First-principles data

Compound & Case & Functional & Remark & Shortest bond from adsorbate I to surface Zr [Å] & Largest change in I-H bond length on adsorption [Å] \\
\hline
HI/monoclinic ZrO$_{2}$($\bar{1}$11) adsorption system, bare surface & coverage 0.75 per nm², intact & r2SCAN+rVV10 & at best metastable, as a reacted form is lower in r2SCAN+rVV10 & 3.37 & 0.012 \\